r2SCAN+rVV10 gives C6H9BrN4O in P-1 a valence-band separation E_v1 − E_v2 of 0.39 eV.